Simulation summary

NaSrAlF6 in P312 | DFT-PBEsol | total (electronic + ionic) dielectric constant 8
TiO2-II | DFT-PBEsol | total (electronic + ionic) dielectric constant 68 [experimental value: TiO2 (phase not stated): static permittivity = 87 (ceramic, at about 10 MHz, commercial substrate)]
AcLu3O4Se2 in Cm, No. 8 | DFT-PBEsol | total (electronic + ionic) dielectric constant 15
ZnHfO3 in R3c, No. 161 | r²SCAN+D3(BJ)-ATM | total (electronic + ionic) dielectric constant 27
Cs2K2OAt2 in I4/mmm, No. 139 | SG4 (remark: doubtful) | total (electronic + ionic) dielectric constant 8
BaN6 in Fddd, No. 70 | r²SCAN+D3(BJ) | total (electronic + ionic) dielectric constant 6 [experimental value: BaN6 (P21/m): static permittivity = 7.7]
SrIn2I4 in C2/m, at 2 GPa | DFT-r2SCAN | total (electronic + ionic) dielectric constant 14
SrCdF4 in I41/a, No. 88 | DFT-r2SCAN | total (electronic + ionic) dielectric constant 8
Al3GaO6 in Pc, No. 7, +1% uniaxial strain along [010] | DFT-PBEsol | total (electronic + ionic) dielectric constant 13
Ba2CaS3 in Immm, No. 71 | DFT-r2SCAN | total (electronic + ionic) dielectric constant 20
YBiV2O8 in I-4m2, No. 119 | r²SCAN+D3(BJ)-ATM | total (electronic + ionic) dielectric constant 21
CaZrP2O8 in C2/m, No. 12, on the lattice of SrZrP2O8 | DFT-PBEsol | total (electronic + ionic) dielectric constant 18
Y4GaAs5 in Imm2, No. 44 | DFT-PBEsol | total (electronic + ionic) dielectric constant 13
Ca2Hf3O8 in C2/m, No. 12, +2.25% shear strain between [100] and [010] | DFT-r2SCAN | total (electronic + ionic) dielectric constant 15
AlNbO4 in P2/c, No. 13 | DFT-r2SCAN | total (electronic + ionic) dielectric constant 22 [experimental value: AlNbO4 (C2/m): static permittivity = 12 (ceramic, at microwave frequency)]
BiSbIn2O6 in Pmn21, No. 31 | DFT-PBEsol | total (electronic + ionic) dielectric constant 52